When Ni7GeP2 (space group #139) is calculated with r2SCAN, the width of the hyperbolic region is 0.00 eV and the mean imaginary dielectric constant ε₂ due to interband transitions at wavelengths of 800 to 2500 nm is 41.
We ran r2SCAN on LaAu4Zn9 (space group #140) and found that its width of the hyperbolic region is 0.00 eV and its mean imaginary dielectric constant ε₂ due to interband transitions at wavelengths of 800 to 2500 nm is 50.
We ran r2SCAN on Ti6CP2 (space group P-62m) and found that its width of the hyperbolic region is 0.00 eV and its mean imaginary dielectric constant ε₂ due to interband transitions at wavelengths of 800 to 2500 nm is 42.
When Ni8Al2Si (space group #12) is calculated with r2SCAN, the width of the hyperbolic region is 0.00 eV and the mean imaginary dielectric constant ε₂ due to interband transitions at wavelengths of 800 to 2500 nm is 42.
When CaRh2Ge (space group #194) is calculated with r2SCAN, the width of the hyperbolic region is 0.00 eV and the mean imaginary dielectric constant ε₂ due to interband transitions at wavelengths of 800 to 2500 nm is 39.
When Sr2PdAu2 (space group C2/m) is calculated with r2SCAN, the width of the hyperbolic region is 0.00 eV and the mean imaginary dielectric constant ε₂ due to interband transitions at wavelengths of 800 to 2500 nm is 22.
When Ca2La3Ni2 (space group C2/m) is calculated with r2SCAN, the width of the hyperbolic region is 0.00 eV and the mean imaginary dielectric constant ε₂ due to interband transitions at wavelengths of 800 to 2500 nm is 42.
When LaRu3Ga2 (space group #191) is calculated with r2SCAN, the width of the hyperbolic region is 0.00 eV and the mean imaginary dielectric constant ε₂ due to interband transitions at wavelengths of 800 to 2500 nm is 48.
We ran r2SCAN on Rh3CuAl4 (space group Pmmm) and found that its width of the hyperbolic region is 0.00 eV and its mean imaginary dielectric constant ε₂ due to interband transitions at wavelengths of 800 to 2500 nm is 32.
We ran r2SCAN on Ca2PtSi3 (space group #191) and found that its width of the hyperbolic region is 0.00 eV and its mean imaginary dielectric constant ε₂ due to interband transitions at wavelengths of 800 to 2500 nm is 18.
When PdAu2Bi2Sb2 (space group #12) is calculated with r2SCAN+rVV10, the width of the hyperbolic region is 0.00 eV and the mean imaginary dielectric constant ε₂ due to interband transitions at wavelengths of 800 to 2500 nm is 49.
We ran r2SCAN on PdIn2 (space group #140) and found that its width of the hyperbolic region is 0.00 eV and its mean imaginary dielectric constant ε₂ due to interband transitions at wavelengths of 800 to 2500 nm is 44.
When LaPd2Si2 (space group I4/mmm) is calculated with r2SCAN, the width of the hyperbolic region is 0.00 eV and the mean imaginary dielectric constant ε₂ due to interband transitions at wavelengths of 800 to 2500 nm is 26.
We ran r2SCAN on Ta4Nb (space group #87) and found that its width of the hyperbolic region is 0.00 eV and its mean imaginary dielectric constant ε₂ due to interband transitions at wavelengths of 800 to 2500 nm is 13.
We ran r2SCAN on Ba2CuAu (space group Pmc21) and found that its width of the hyperbolic region is 0.00 eV and its mean imaginary dielectric constant ε₂ due to interband transitions at wavelengths of 800 to 2500 nm is 31.
When MgRh5 (space group #65) is calculated with r2SCAN, the width of the hyperbolic region is 0.00 eV and the mean imaginary dielectric constant ε₂ due to interband transitions at wavelengths of 800 to 2500 nm is 92.
When Ni9GeAs2 (space group #123) is calculated with r2SCAN, the width of the hyperbolic region is 0.00 eV and the mean imaginary dielectric constant ε₂ due to interband transitions at wavelengths of 800 to 2500 nm is 42.
We ran r2SCAN on Ca2Au4InAl3 (space group P-4m2) and found that its width of the hyperbolic region is 0.00 eV and its mean imaginary dielectric constant ε₂ due to interband transitions at wavelengths of 800 to 2500 nm is 48.
When LaMg11Pt (space group #12) is calculated with r2SCAN, the width of the hyperbolic region is 0.00 eV and the mean imaginary dielectric constant ε₂ due to interband transitions at wavelengths of 800 to 2500 nm is 54.
When La2PdCu5 (space group Cmcm) is calculated with r2SCAN, the width of the hyperbolic region is 0.00 eV and the mean imaginary dielectric constant ε₂ due to interband transitions at wavelengths of 800 to 2500 nm is 43.
We ran r2SCAN on TiPd2Al3 (space group #123) and found that its width of the hyperbolic region is 0.00 eV and its mean imaginary dielectric constant ε₂ due to interband transitions at wavelengths of 800 to 2500 nm is 38.
When La3Sc (space group #139) is calculated with r2SCAN, the width of the hyperbolic region is 0.00 eV and the mean imaginary dielectric constant ε₂ due to interband transitions at wavelengths of 800 to 2500 nm is 60.
When Mg3Au4Ga2 (space group #12) is calculated with r2SCAN, the width of the hyperbolic region is 0.00 eV and the mean imaginary dielectric constant ε₂ due to interband transitions at wavelengths of 800 to 2500 nm is 45.
We ran r2SCAN on Cu2Zn8Ga (space group #12) and found that its width of the hyperbolic region is 0.00 eV and its mean imaginary dielectric constant ε₂ due to interband transitions at wavelengths of 800 to 2500 nm is 60.